According to r2SCAN, tetragonal SnAlAu2La [P4/nmm] has a λ at the reflectance dip of 660 nm and a reflectivity at the dip of 48 %.

At the r2SCAN level, tetragonal SnRh12Ti3 [P4/mmm] shows a λ at the reflectance dip of 530 nm and a reflectivity at the dip of 63 %.

According to r2SCAN, eta2-AlCu [C2/m] has a λ at the reflectance dip of 620 nm and a reflectivity at the dip of 50 %.

According to r2SCAN, cubic GaFeV2 [F-43m] has a λ at the reflectance dip of 460 nm and a reflectivity at the dip of 50 %.

According to r2SCAN+rVV10, monoclinic AuLa6S5 [C2/m] has a λ at the reflectance dip of 480 nm and a reflectivity at the dip of 14 %.

According to r2SCAN, tetragonal Rh3Ti5 [P4/mmm] has a λ at the reflectance dip of 390 nm and a reflectivity at the dip of 49 %.

According to r2SCAN, hexagonal Ga2Mg [P6/mmm] has a λ at the reflectance dip of 480 nm and a reflectivity at the dip of 80 %.

According to r2SCAN, TiNiRhGa [F-43m] has a λ at the reflectance dip of 510 nm and a reflectivity at the dip of 42 %.